formula; symmetry; functional; plasma frequency [eV]; √⟨v_F²⟩ [×10⁵ m/s]; bulk resistivity × electron mean free path [×10⁻¹⁶ Ω m²]; smallest intraband plasma frequency [eV]; highest plasma frequency ωp in any direction [eV]; resistivity scaling figure of merit ρλ for the best axis [×10⁻¹⁶ Ω m²]
monoclinic La1 S4 Sr1 Y2; P2/m; r²SCAN; 4.52; 6.81; 17.3; 4.36; 4.70; 16.4
hexagonal In3 Ir1 Mg3 Pd2; P-62m; r²SCAN; 4.60; 6.43; 16.2; 4.37; 4.72; 16.1
CaYbPBr; R3m; r²SCAN+rVV10; 0.88; 1.54; 176; 0.79; 0.92; 157
monoclinic In1 Nb2 Ta3; C2/m; r²SCAN; 2.42; 2.23; 20.5; 2.37; 2.49; 19.2
orthorhombic Mn1 Ni1 Zr1; Amm2; r²SCAN; 2.38; 2.37; 23.1; 2.24; 2.49; 20.6
tetragonal Ag1 Hf8 Pd3; P4/mmm; r²SCAN; 3.86; 4.54; 16.4; 2.71; 4.33; 12.9
monoclinic Ga3 Hf4 N3 Sc2; C2/c; r²SCAN; 3.32; 5.06; 24.5; 1.97; 3.83; 19.3
hexagonal Bi1 Sn5; P6/mmm; r²SCAN; 8.97; 13.6; 8.54; 8.43; 9.23; 8.28